DFT results

| Crystal | System | Theory | Result |
|---|---|---|---|
| gas-phase protolysis Cu(hfac)(vtms) + H2O2 → Cu(vtms)(OOH) + Hhfac | Hhfac: hexafluoroacetylacetone (enol), hfac: hexafluoroacetylacetonate, vtms: vinyltrimethylsilane, SiC5H12 | ωB97X-D3(BJ) | interatomic distance R(Cu-O) of the newly created bond in the first product 1.82 Å; Mayer bond order between the newly bonded Cu and O atoms in the first product 0.83; q_Hirshfeld(Cu) in product 1 0.42 e; H-O distance (new bond, second product) 0.99 Å; MBO(H–O) for the new bond in the second product 0.88 |
| gas-phase protolysis Cu(dmap)2 + HCOOH → Cu(HCOO)(dmap) + Hdmap | Hdmap: 1-dimethylamino-2-propanol, dmap: 1-dimethylamino-2-propoxide | ωB97X-D3(BJ) | bond length r(Cu–O) (reactant 1, reacting bond) 1.88 Å; BO_Mayer(Cu–O) of the reacting bond in reactant 1 1.17; atomic charge of Cu in the first reactant from Hirshfeld population analysis 0.57 e; H–O bond length (reacting bond, second reactant) 0.97 Å; Mayer bond index for the H-O bond that reacts in the second reactant 0.95 |
| gas-phase ligand exchange Cu(P(CH3)3)(acac) + Al(CH3)3 → Cu(P(CH3)3)(CH3) + Al(acac)(CH3)2 | acac: acetylacetonate | ωB97X-D3(BJ) | bond length r(Cu–O) (reactant 1, reacting bond) 1.99 Å; BO_Mayer(Cu–O) of the reacting bond in reactant 1 0.83; atomic charge of Cu in the first reactant from Hirshfeld population analysis 0.29 e; Al–C bond length (reacting bond, second reactant) 1.96 Å; Mayer bond index for the Al-C bond that reacts in the second reactant 1.05; Hirshfeld partial charge on the Al atom of the second reactant 0.59 e |